Computed values

We ran DFT-r2SCAN on the (110) surface of Ta5Mn3 in P-4m2 and found that its workfunction is 3.9 eV. We ran r2SCAN+rVV10 on the (201) face of Al2Pd5Zn in Pbam, #55 and found that its workfunction is 4.8 eV. We ran r2SCAN+rVV10 on the (110) surface of CaLa2Sb2 in I4/mmm and found that its workfunction is 3.3 eV. When the (118) surface of HfNi2Si3 in I4/mmm (no spin) is calculated with DFT-r2SCAN, the workfunction is 4.7 eV. When the (01-12) face of As3Se2 in R-3m, #166 is calculated with r2SCAN+rVV10, the workfunction is 4.8 eV. We ran DFT-r2SCAN on the (110) surface of Ni2TiIn in Fm-3m (no spin) and found that its workfunction is 4.4 eV. We ran r2SCAN+rVV10 on the (101) face of As2PdPtSr in P2_1/c, #14 and found that its workfunction is 4.0 eV. We ran DFT-r2SCAN on the (011) face of AlU in Pmma, #51 and found that its workfunction is 3.8 eV.